DFT results

TiB2 [P6/mmm], Ga on B's site, rich limits set by the pure elements or spontaneous vacancies, ignoring other compounds
functional: optB86b-vdW on r²SCAN geometries
remark: not checked against measurements; may not be converged with the cell's size
solution energy of Ga under Ti-rich conditions, relative to bulk Ga: 2.50 eV
solution energy of Ga under B-rich conditions, relative to bulk Ga: 4.14 eV

RuSi [Pm-3m], interstitial Pt
functional: RPBE on r²SCAN geometries
remark: not checked against measurements; it pushes an atom of Si off its site
heat of solution of Pt from bulk platinum: 7.07 eV

Al [Fm$\bar{3}$m], Ga$_\text{Al}$
functional: PBEsol on r²SCAN geometries
remark: not checked against measurements
heat of solution of Ga from bulk gallium: 0.07 eV

Rh1 Si1 [Pnma], Y$_\text{Rh}$
functional: RPBE on r²SCAN geometries
remark: not checked against measurements; may not be converged with the cell's size
solution energy of Y relative to bulk Y and bulk Rh: 2.50 eV

Al1 N1 Ti2 [P6$_3$/mmc], Fe$_\text{Ti}$
functional: RPBE on r²SCAN geometries
remark: not checked against measurements
solution energy of Fe relative to bulk Fe and bulk Ti: 2.27 eV

N1 Ta1 [P$\bar{6}$m2], Li$_\text{Ta}$
functional: RPBE on r²SCAN geometries
remark: not checked against measurements; a structure wasn't relaxed in its final electronic state
solution energy of Li relative to bulk Li and bulk Ta: 1.92 eV

Si2 Zr1 [Cmcm], He$_\text{i}$, lowest-energy site, He coordinated by 5 Si, relative to He gas
functional: RPBE on rescaled r²SCAN geometries
remark: not checked against measurements
dissolution energy neglecting zero-point vibrations: 3.14 eV
ZPE-corrected solution energy (ZPE from r2SCAN): 3.27 eV

NbC [Fm-3m], V on Nb's site
functional: PBEsol on r²SCAN geometries
remark: not checked against measurements; the ideal crystal is unstable in this method
solution energy of V relative to bulk V and bulk Nb: 0.64 eV